crystal  case  functional  remark  BE(Zn 2p3/2) relative to E_vac of the surface prior to adsorption (single-line experimental calibration) [eV]
hydroxyl-covered wurtzite-type ZnO(0001) bearing 5.6 bridge-bonded OH groups per square nanometer  surface Zn atom (bonded to 4 O, and to O of the adsorbate; 1.1 Å below the adsorbate-free surface's top heavy atom) beside adsorbed atomic O, surface concentration Γ = 0.92 nm⁻²  r2SCAN ΔSCF on r2SCAN+rVV10 geometries  the slab has an unscreened polarization field; the slab's own field lowers the top's lines by roughly 0.2 eV against the substrate's; its calibration, in a metal, may not carry over; a bond of the surface opens  1024.34
AlN(10-10) (clean surface)  Zn atom (in C2H5Zn; bonded to C, and to N of the surface) of the adsorbed product of the step ZnEt2 → ZnEt* + Et*, surface concentration Γ = 1.08 nm⁻²  PBEsol ΔSCF on r2SCAN+rVV10 geometries  its lab check passed, but had no case like this; its calibration, in a metal, may not carry over; the product may have lower forms  1027.44
pristine surface of amorphous Al2O3  Zn atom (in C2H5Zn; bonded to C, and to 2 O of the surface) of reacted ZnEt2 (split into C2H5Zn (on O) and C2H5 (on Al)), surface concentration Γ = 0.90 nm⁻²  HSE06 ΔSCF on r2SCAN+rVV10 geometries  its lab check passed, but had no case like this; one small patch, and a learned potential made the glass; its calibration, in a metal, may not carry over; other products may be lower  1027.87
GaAs(110) with 1 ML of OH on Ga and 1 ML of H on As (1 ML = one per top-layer atom of that element)  Zn atom (in C2H5Zn; bonded to C, and to 2 O of the surface) of the adsorbed product of the step O-H* + ZnEt2 → O-ZnEt* + C2H6, surface concentration Γ = 0.74 nm⁻²  r2SCAN ΔSCF on r2SCAN+rVV10 geometries  its lab check passed, but had no case like this; the surface is metastable, as it has a lower form; its calibration, in a metal, may not carry over; the product may have lower forms  1026.14